Computed values

Q: What does r2SCAN on HSE06 geometries give for Te on Si's site next to a vacancy of Si in diamond cubic Si (space group Fd-3m) (charge +1, spin 1/2, about Cs symmetry, nucleus: Si with 4 Si at 2.35 to 2.36 Å, 3.83 Å from the atom with the most spin, mean of 2 alike)?
A: The spin-up minus spin-down electron count in the atom's Voronoi cell is 0.038 electrons.